Simulation summary

* gas-phase dissociative ionization e⁻ + ZrCl3(OSiMe3) → ZrCl3 + OSiMe3⁺ (rearranged) + 2 e⁻: PBE0-D3(BJ)//ωB97X-D3(BJ) (remark: not checked against measurements) 0 K thermochemical threshold energy 11.70 eV
* gas-phase dissociative electron attachment e⁻ + InHMeCl → InHMe⁻ + Cl: ωB97M-V//ωB97X-D3(BJ) (remark: not checked against measurements) 0 K thermochemical threshold energy 3.03 eV
* gas-phase dissociative ionization e⁻ + TiCp2Me2 → TiCpMe2⁺ + Cp + 2 e⁻: B2GP-PLYP-D3(BJ)//ωB97X-D3(BJ) (remark: not checked against measurements) 0 K thermochemical threshold energy 10.11 eV
* dissociative electron ionisation of an isolated HfCl(OH) molecule giving neutral Hf(OH), Cl⁺ and 2 outgoing electrons: ωB97M-V//ωB97X-D3(BJ) (remark: not checked against measurements; the spin-orbit correction may lower a closed shell slightly too much) 0 K thermochemical threshold energy 18.19 eV